HSE12 run on In3Al4P4Bi3 (space group R3m) finished: computed band gap = 0.00 eV
r²SCAN run on HfTi₂Zr₆Ag₃ (space group Cmmm) finished: mass density = 7.724 g/cc, mean nearest-neighbour distance = 3.025 Å, a-axis lattice constant = 4.412 Å, unit-cell edge length b = 13.27 Å, unit-cell edge length c = 8.408 Å, average distance d_avg from Hf to the 12 nearest atoms = 3.090 Å
PET-OMAD-S (machine-learned potential) run on LaRu2Zn2C (space group P4/mmm) finished: volume = 15.4 A^3/atom
PBEsol run on ordered Al₂Te₀.₅S₂.₅ (space group P1) finished: electron effective mass m* = 0.41 m_0
HSE06 run on Zn₂HfO₄ (space group C2/m) finished: a-axis lattice constant = 11.18 Å, unit-cell edge length b = 3.258 Å, unit-cell edge length c = 5.184 Å, mass density = 6.858 g/cc, mean nearest-neighbour distance = 1.950 Å, β (conventional cell) = 106.9 degrees
r²SCAN+SOC run on In₅GaP₅As (space group P3m1), -2% biaxial strain in the (11-20) plane finished: computed band gap = 0.47 eV
PBEsol run on V4Cu2CN (space group P-3m1) finished: bulk modulus K = 198 GPa
r²SCAN+rVV10 run on NiCuC4N4 (space group Cmcm) finished: volume = 14.5 A^3/atom
PET-OMat-S (machine-learned potential) run on Cd4SbAsBr2 (space group I-4) finished: enthalpy of formation = -0.41 eV/atom
PBEsol run on ScRhZn₄ (space group F-43m), -1.2% uniaxial strain along [001] (remark: doubtful) finished: direction-averaged optical dielectric constant = 28.79, mean long-wavelength refractive index = 5.365
r²SCAN run on Sn₂Bi₂Te₅ (space group Cm) finished: volume = 35.5 A^3/atom
HSE06 run on YZn2Al2 (space group Fmmm) finished: volume = 18.5 A^3/atom
r²SCAN run on K₂MgTiTe₄ (space group I-42m) (remark: without LO-TO splitting) finished: maximum zone-center phonon frequency (no LO-TO splitting) = 291 cm^-1
HSE06 run on In2AlGaNAs3 (space group Cm) finished: enthalpy of formation = -0.32 eV/atom
TASK run on SrCa₄CdS₆ (space group C2/m) (remark: doubtful) finished: electron effective mass m* = 0.50 m_0
WC run on NaLiTlSb (space group R3m) (remark: doubtful: it relaxed to a cell whose proportions differ from the given one's by over 8%) finished: near-Fermi-level density of states (DOS, window half-width ≈ 0.2 eV) = 0.240 states/eV per atom, Fermi-surface average of vF = 4.608 10⁵ m/s
LDA run on Mg₄N₂BrI (space group R-3m) finished: electron effective mass m* = 0.16 m_0
LDA (VWN) run on Sc2PSb (space group P4/mmm) finished: near-Fermi-level density of states (DOS, window half-width ≈ 0.2 eV) = 0.142 states/eV per atom
r²SCAN run on Lu₃Pd₆Ag₂Au (space group C2/m) finished: enthalpy of formation = -0.81 eV/atom
HSE06 run on Ca₂PdO₄ (space group Cmmm) finished: volume = 14.2 A^3/atom
HSE06+D3(BJ) run on ZrTiSe2S4 (space group Pm) finished: enthalpy of formation = -1.29 eV/atom
LDA run on K2CdF6 (space group Fm-3m), on the lattice of Rb2CdF6 (remark: without LO-TO splitting) finished: maximum zone-center phonon frequency (no LO-TO splitting) = 476 cm^-1
PET-MAD-S 1.6+D3(BJ) (machine-learned potential) run on TeI₃ (space group Cm) (remark: without LO-TO splitting) finished: maximum zone-center phonon frequency (no LO-TO splitting) = 184 cm^-1
OFR2 run on NiCu₃Ag₂ (space group P-3m1) finished: volume = 13.1 A^3/atom